First-principles data

## amorphous mixed oxide of indium, gallium and zinc in the atomic proportions 5:1:3, O atom (bonded to 2 In and 1 Zn; 3.85 Å from the defect) at an O vacancy holding one H (charge -1; as H on metal; the missing O was bonded to 4 In; nearest metals In at 1.8 Å, In at 1.9 Å, In at 2.1 Å, In at 2.8 Å and Ga at 3.7 Å)
HSE06 on r²SCAN geometries results
remark: such values missed their lab check; a learned potential made the glass; it may ionize in a larger cell; metals trap two of the electrons, and in HSE06 such forms are almost never as stable as charge +1
quadrupole coupling C_Q of ¹⁷O: 3.29 MHz

## amorphous SiO2 (1.4 free OH per nm²), ligand transfer O* + PF5 → O-PF4* + F*, which hands F to a top Si atom (originally bonded to 4 O), lateral cell area of 1.45 nm²
RPBE//r²SCAN+rVV10 results
remark: not checked against measurements; one patch of a glass that a learned potential made; the site is in a strained three-membered ring; the surface is metastable, as it has a lower form
activation barrier (from the adsorbed state): 0.56 eV
transition-state energy (relative to the separated reactants): 0.87 eV
overall barrier (largest rise from any state to a later one): 0.87 eV

## GaN(0001) with 5.7 × 10¹⁴ HCl/cm² adsorbed on an initial termination of 75% Ga–NH2 and 25% Ga–NH3, removal of one surface atom as NH3(g), lateral cell area of 1.05 nm²
RPBE//r²SCAN+rVV10 results
remark: not checked against measurements; a rebuilt layer, which a real surface needn't reach; an upper bound; the polar slab has an unscreened field
removal energy (at the easiest site found, with any ligands taken from the surface): 0.76 eV

## H interstitial in 4:1:1 (In:Ga:Zn) amorphous In-Ga-Zn oxide, realization no. 7 of the 174-atom cell
HSE06 (relaxed in HSE06) + transition-state theory with r²SCAN prefactors results
remark: a learned potential made the glass; the activation energy is too high, to judge by measurements; corrected for the glass's own relaxation
activation energy of the defect's diffusivity (charge +1, 100 to 400 °C): 0.91 eV
log10 of the diffusivity's Arrhenius prefactor in cm²/s (charge +1, 100 to 400 °C): -1.9

## tetragonal GeO2, Ni at the Ge position, charge -1, spin 1/2, about D2h symmetry, nucleus: Ni with 6 O at 1.88 to 2.00 Å, part of the defect and with the most spin
HSE06 hybrid DFT results
remark: transition-metal guests' couplings missed their lab check; much of the isotropic part may be the PAW potential's error; the orbital term is left out, and may be large
isotropic ⁶¹Ni hyperfine coupling a: 56.1 MHz

## Cu impurity at the fcc Rh Σ9 (114)[1-10] symmetric tilt GB, substitutional at Rh site, 3.26 solute atoms/nm²
r2SCAN meta-GGA results
shortest Cu-Rh distance: 2.51 Å
shortest Cu-Cu distance: 2.69 Å
Bader charge of the Cu solute: 0.19 e
expansion normal to the boundary, relative to the clean one: -0.06 Å

## H in place of one Mo atom 4.6 Å below the Mo(100) surface, H sits at the side of the vacancy, whose formation is included
rev-vdW-DF2 results
remark: this method missed its lab check on pure metals
substitution energy (H taken from gaseous ½ H2, Mo returned to solid Mo): 2.91 eV

## θ-Al2O3 (C2/m), F on O's site next to F on O's site, charge -1, spin 1/2, on the O site with 3 Al at a mean 1.83 Å and the O site with 3 Al at a mean 1.79 Å, about C1 symmetry, nucleus: Al with 5 O at 1.88 to 2.04 Å, 2.86 Å from the atom with the most spin
PBEsol on HSE06 geometries results
remark: the isotropic part lacks core polarization
isotropic ²⁷Al hyperfine coupling a: 549 MHz
axial ²⁷Al hyperfine coupling b (A∥ = a + 2b): 17.4 MHz

## bare m-ZrO2(-111) surface, C atom (in C12H10Co2O6; bonded to H, C and 2 Co) of reacted dicobalt hexacarbonyl tert-butylacetylene (rearranged), adsorbate coverage of 0.75 per nm²
HSE06 ΔSCF on r²SCAN+rVV10 geometries results
remark: its lab check passed, but had no case like this; other products may be lower
core-level C 1s binding energy (from the vacuum level of the adsorbate-free surface, calibrated to one measured line): 289.88 eV

## the aqueous half-reaction [GeF(OH)3(H2O)] + 2 H⁺ + 2 e⁻ ⇌ [GeF(OH)(H2O)] + 2 H2O
r²SCAN-D4/SMD//B3LYP-D4 with 12 explicit outer waters results
remark: the method's mean absolute error on like measurements is 0.30 V
standard reduction potential vs SHE: -0.30 V

## InGaZnO4 (P2/m, no. 10), Mg at the Zn position neighboring N at the O position, cation-ordered structure, O site coordinated by 2 Ga + 2 Zn, average distance 1.99 Å, total magnetic moment 2 μB for q = +3 and 1 μB for q = +2, metastable configuration for q = +3
HISS results
remark: one charge is never the lowest (negative U); the pair isn't bound at some charges; such barriers missed their lab check, and real ones can be far lower
classical capture barrier from the configuration-coordinate curves (electron capture at charge +3): 0.14 eV
Marcus capture barrier (electron capture at charge +3): 0.17 eV
classical capture barrier from the configuration-coordinate curves (hole capture at charge +2): 0.01 eV
Marcus capture barrier (hole capture at charge +2): 0.01 eV

## reaction Ru(Me-amd)2(CO)2* → Ru(CH3NC(CH3)NCH2)(Me-amd)(CO)2* + H* on Ru(10-15) precovered with 10.6 B per nm², 1.69 nm² cell, Me-amd: N,N'-dimethylacetamidinate
RPBE//rev-vdW-DF2 results
remark: the surface itself rearranges; a bond is so stretched that an adsorbate may be little more than its pieces; the barrier may be far too high, as the path may not begin at the reactant's lowest pose; the search may have missed a lower arrangement of the layer
activation barrier from the adsorbed reactant: 0.71 eV

## ZnSe, interstitial Fe atom, q = +1, 2S = 3, no scattering by free electrons or holes
r²SCAN + T-matrix and Boltzmann transport results
remark: this method missed its lab check on dopants that give free carriers; the defect's scattering is probably a little low; leaves out scattering by the defect's spin or reorientation
lattice thermal conductivity at 300 K (1e17 defects/cm³): 18.2 W/(m K)
lattice thermal conductivity at 300 K (1e18 defects/cm³): 18.1 W/(m K)
lattice thermal conductivity at 300 K (1e19 defects/cm³): 17.3 W/(m K)
lattice thermal conductivity at 300 K (1e20 defects/cm³): 13.4 W/(m K)
lattice thermal conductivity at 300 K (1e21 defects/cm³): 6.54 W/(m K)

## Si(100)-(2×1):NH2,H with one NH2 and one H per dimer and the NH2 groups aligned along one side of the row, reaction N-H* + SiH2Cl2 → N-SiH2Cl* + HCl (first ligand exchange), 1.18 nm² slab cell
r²SCAN+rVV10 results
remark: the saddle covers only part of the step
zero-point correction to the activation barrier (from the adsorbed state): -0.12 eV

## IrO2 (P42/mnm, no. 136), Cl_i diffusion, in its stable configuration Cl displaces O and occupies its site, along [001], where diffusion is fastest
RPBE + harmonic transition-state theory on rescaled r²SCAN geometries and vibrations results
remark: not checked against measurements; one saddle of the network is mostly a move of host atoms, with an assumed prefactor; an unconverged hop may be higher; a lower path may have been missed; most of the impurity would be trapped at vacancies, so a measured diffusivity would be lower; reaching this path from the most stable site may cost more
log10 of the diffusivity in m²/s (100 °C): -17.0
log10 of the diffusivity in m²/s (400 °C): -12.8
log10 of the diffusivity in m²/s (800 °C): -10.8
activation energy of diffusion (Arrhenius slope at 400 °C): 0.69 eV
log10 of the diffusion prefactor D0 in m²/s (400 °C): -7.6

## amorphous In-Ga-Zn oxide (In:Ga:Zn = 5:1:6), O atom (bonded to 2 In and 2 Zn; 3.13 Å from the defect) at interstitial H (charge +1; as a hydroxyl; nearest metals In at 2.6 Å, In at 2.7 Å, In at 2.7 Å, Zn at 2.9 Å and Ga at 2.9 Å)
HSE06 on r²SCAN geometries results
remark: such values missed their lab check; a learned potential made the glass; includes a lasting rearrangement of the glass; the sign means little, as η is near 1
quadrupole coupling C_Q of ¹⁷O: -2.63 MHz